First-principles data

BP₄S₃I₃ (space group P2₁/m, #11) was studied in r²SCAN+D4, where its theoretical minimum vertical gap between the valence and conduction bands equals 2.48 eV.
Within DFT-PBE, β-WB is found to have a shear modulus of 189 GPa and an elastic modulus of 480 GPa. Experiment gives it a Young's modulus of 608 GPa (β, orthorhombic Bf CrB-type).
VW₄C₄N (space group P3m1, #156) was studied in DFT (r2SCAN), where its total magnetic moment per atom equals 0.00 Bohr magnetons per atom.
CaCrRhO₄ (space group Imma, #74) was studied in r²SCAN+U, where its atomic volume equals 12.0 A^3/atom.
GeB4O8 (space group C2/c) was studied in r²SCAN+rVV10, where its shear modulus equals 31 GPa and its elastic modulus equals 75 GPa.
Ba₄Mn₂Nb₂O₁₁ (space group I4/mmm, #139) was studied in r²SCAN+U, where its total magnetic moment per atom equals 0.00 Bohr magnetons per atom.
CsInP2 (space group P-421m) was studied in r²SCAN+rVV10, where its total magnetic moment per atom equals 0.00 Bohr magnetons per atom.
Lu₂HfO₅ (space group P-1, #2) was studied in DFT (r2SCAN), where its ρ equals 9.81 g cm⁻³ and its cohesive energy of the solid equals 7.49 eV per atom.